DFT results

Cu₂LiSi (Fm-3m) by DFT (PBEsol) => Allen–Dynes logarithmic average frequency 19.4 meV, λep⟨(ħω)²⟩ 188 meV²
N₈Sc₅TiZr₂ (I4/mmm), spin-orbit: if heavy by DFT (r2SCAN) => Allen–Dynes logarithmic average frequency 41.5 meV, clean-limit London penetration depth (r2SCAN, with any spin-orbit correction) 42 nm, coherence length ξ of the defect-free superconductor from r2SCAN, with any correction for spin-orbit interaction 1922 nm, spread of the SC gap Δ(k) over the FS (r2SCAN, incl. any SOC correction) 281 %, λ × mean-squared phonon energy from r2SCAN (SOC correction included, if any) 869 meV²
CoNi₄Si₈Zn₂ (I-4m2), spin-orbit: if heavy by DFT (r2SCAN) => Allen–Dynes logarithmic average frequency 23.1 meV, clean-limit London penetration depth (r2SCAN, with any spin-orbit correction) 40 nm, coherence length ξ of the defect-free superconductor from r2SCAN, with any correction for spin-orbit interaction 3313 nm, λ × mean-squared phonon energy from r2SCAN (SOC correction included, if any) 331 meV²
HfTeS (P-3m1) by DFT (PBEsol) => Allen–Dynes logarithmic average frequency 13.5 meV, λep⟨(ħω)²⟩ 118 meV²